SrBaNb2O6 (strontium barium niobium oxide) (P4/mmm, tetragonal) | MACE-MPA-0 (machine-learned potential) | enthalpy of formation -2.91 eV per atom